Calculated properties

At the LAK with a full core hole on r²SCAN geometries level, an O atom (of a hydroxyl; neighbours Ga at 2.02 Å (which has 5 O), Zn at 2.07 Å (5 O), In at 2.23 Å (5 O); H at 0.974 Å; 0.97 Å from the defect) at interstitial H (charge +1; as a hydroxyl; nearest metals Zn at 2.6 Å, Ga at 2.7 Å, In at 2.7 Å, Zn at 2.7 Å and Zn at 2.8 Å) in InGaZnO4 (amorphous, quench rate = 270 K/ps) (broadening of 1 eV, energy axis shifted so the ZnO peak matches experiment) (remark: such values missed their lab check; a learned potential made the glass) shows an onset of the O K-edge absorption (where the cross-section reaches 0.25 Mb) of 533.86 eV, a centroid of the O K-edge absorption (over 528 to 548 eV) of 539.64 eV, a peak energy of the O K-edge absorption (1st of 3 peaks) of 537.6 eV, a peak energy of the O K-edge absorption (2nd of 3 peaks) of 539.5 eV and a peak energy of the O K-edge absorption (3rd of 3 peaks) of 547.1 eV.